Calculated properties

Crystal & System & Method & Remark & Result \\
\hline
Ru(Me-amd)2(CO)2 adsorbed on Ru(10-15) precovered with 17.7 Si per nm² & 1.69 nm² cell, Me-amd: N,N'-dimethylacetamidinate & rev-vdW-DF2 & the layer is metastable & shortest Ru–Si bond length between adsorbate and surface 2.47 Å; shortest N–Si bond length between adsorbate and surface 1.79 Å; longest Ru-N bond length in the adsorbate 2.20 Å; longest C-N bond length in the adsorbate 1.48 Å; d_max(C-C) within the adsorbate 1.51 Å; longest Ru-C bond length in the adsorbate 1.91 Å \\
RuH(PF3)2 adsorbate on RuSi(110) in the CsCl structure, terminated by both Ru and Si, carrying 12.3 preadsorbed Si per nm² & cell cross-section 0.97 nm^2 & rev-vdW-DF2 & the surface itself rearranges & shortest Ru–Si bond length between adsorbate and surface 2.40 Å; shortest adsorbate-surface Ru-Ru bond length 3.13 Å; shortest H–Si bond length between adsorbate and surface 1.90 Å; longest Ru-P bond length in the adsorbate 2.21 Å; longest F-P bond length in the adsorbate 1.59 Å; r(Ru–H) within the adsorbate 1.70 Å \\